Simulation summary

| Formula | Symmetry | Case | Functional | Remark | Result | experimental value |
|---|---|---|---|---|---|---|
| D019 WIr$_3$ | P6$_3$/mmc | zirconium replacing tungsten (ZrW), 1 in every 6 substituted | HSE06 | - | density of states N(E) averaged over approximately E$_F$ ± 0.4 eV 0.378 states/eV per atom | - |
| CaTi$_2$In$_2$Ga$_2$ | Imm2 | - | r2SCAN | - | bulk modulus B 81 GPa | - |
| Ga$_2$PAs | P$\bar{1}$ | - | PBEsol | - | V/N 17.7 A^3/atom | - |
| Nb$_2$MnPd | P4/mmm | cobalt replacing palladium (CoPd), 1 in every 8 substituted | r2SCAN | - | a 2.913 Å; cell length c 7.165 Å; mean distance between the dopant and its 12 nearest neighbours 2.841 Å; volume change per atom -0.858 % | - |
| Pt$_4$CuSn | C2/m | - | PBEsol | - | bulk modulus B 222 GPa | - |
| FePd$_6$Zn$_5$(100) | C2/m | slab thickness = 13.0 Å | HISS | - | calculated VBM–CBM gap 0.00 eV | - |
| SrPtCuAs$_2$(100) | P4/nmm | slab thickness = 4.3 Å | HSE06 | doubtful | density of states N(E) averaged over approximately E$_F$ ± 0.2 eV 0.275 states/eV per atom | - |
| lithium metatitanate | C2/c | - | r2SCAN | - | a 5.146 Å; b-axis lattice constant 8.572 Å; cell length c 5.033 Å; ρ 3.539 g/cm³; mean nearest-neighbour distance 1.983 Å; β (conventional cell) 111.9 ° | Li2TiO3 (β, C2/c): density = 3.412 g/cm³ (ceramic, biphasic sample, nominal 50 mol% Li2TiO3 in Li4SiO4, XRD Rietveld refinement) |
| Ba$_2$Sr$_2$P$_2$O(100) | I4/mmm | slab thickness = 4.8 Å | PBEsol | - | conduction band minimum below the vacuum level 1.58 eV | - |
| CaPd4Sn2 | I4/mcm | (101) surface, 14.5 Å film | r2SCAN | - | surface energy 1.16 J/m² | - |
| Ba2SH2 | P-3m1 | - | PBEsol | without LO-TO splitting | ω$_{max}$(Γ) 741 cm-1 | - |
| Au$_5$Ag$_6$Zn | Immm | - | PBEsol | - | lowest zone-center optical phonon frequency (negative if imaginary) 51.28 cm-1 | - |